DFT results

a tetragonal Ta4RhCo(1 0 1) slab (No. 124) (t_film = 7.8 Å) was studied in optPBE-vdW, where its workfunction equals 4.5 eV. a monoclinic La2Ru2Ga2C(1 0 0) slab (No. 12) (t_film = 12.9 Å) was studied in DFT-PBEsol, where its workfunction equals 3.7 eV.